Q: What does PBEsol give for a neutral As vacancy (V_As) (site 1 of 6) in Al12As9SbP2 in Pm, monoclinic (supercell size: 24 atoms) (remark: doubtful: the moment doesn't fit the electron count, so bands are partly filled on this k-mesh)?
A: The total spin moment per cell is 0.803 μ_B and the highest spin moment of any atom is 0.069 μ_B.